## ordered CsI₁.₅Br₀.₅ (space group C2/m)
r²SCAN, of the electrons alone, at long wavelengths results
optical birefringence: 0.523
RI: 1.921

## lutetium disilicate (Lu₂Si₂O₇) (space group Fd-3m)
r2SCAN results
density ρ: 8.00 g/cm^3
ΔE vs. competing phases: 120 meV per atom
crystal binding energy relative to isolated atoms: 6.81 eV atom⁻¹
experiment: Lu2Si2O7 (thortveitite type, monoclinic, C2/m): density = 6.23 g/cm³

## Cs₂PbGeBr₆ (space group P2₁/m)
r²SCAN+rVV10 results
ΔE vs. competing phases: 33 meV per atom

## Rb₄ZrTe₃Se (space group Pnma)
r2SCAN results
atomic volume: 44 Å³ per atom

## CsInBr4 (space group Pnma)
r²SCAN+rVV10 results
density ρ: 3.99 g/cm^3
ΔE vs. competing phases: 41 meV per atom
crystal binding energy relative to isolated atoms: 2.94 eV atom⁻¹

## rubidium hexafluoroplumbate(IV) (Rb₂PbF₆) (space group P-3m1)
HSE06 results
calculated minimum direct energy gap: 5.68 eV
calculated band gap in the presence of spin-orbit coupling: 5.67 eV

## Nb₂Sn (space group Pnma)
r2SCAN results
net spin moment: 0.0 Bohr magnetons per atom

## Zr₃Mo₃BP₂ (space group P-62m)
r2SCAN results
density ρ: 7.58 g/cm^3
ΔE vs. competing phases: 62 meV per atom
crystal binding energy relative to isolated atoms: 6.07 eV atom⁻¹
N(EF): 0.78 per eV per atom